Calculated properties

Calculations on PtCo2CuRuAl5 (space group Cm, no. 8) (uniaxially strained by -3% along [010]) with r2SCAN meta-GGA yield a maximum first-shell bond length around aluminum of 3.057 Å and a mean ε_trans of 0.976 %.
Calculations on ordered Ga0.5Al0.5N (space group Cm, no. 8) (biaxial ε∥ = +0.75%, (100) plane) with r2SCAN meta-GGA yield a maximum first-shell bond length around aluminum of 1.910 Å and an ε⊥ (normal to the (100) plane) of -0.376 %.